Calculated properties

Task: estimate the r²SCAN on HSE06 geometries result for the Y(Hf)–P(Si) pair in HfSiO4 (#141) (charge +1, spin 1/2, about Cs symmetry, nucleus: P with 4 O at 1.53 to 1.54 Å, part of the defect, 5.28 Å from the atom with the most spin) (remark: the isotropic part lacks core polarization).
Answer: ³¹P isotropic hyperfine interaction a_iso -0.18 MHz and axial hyperfine parameter b of phosphorus-31 (with A∥ = a + 2b) 0.11 MHz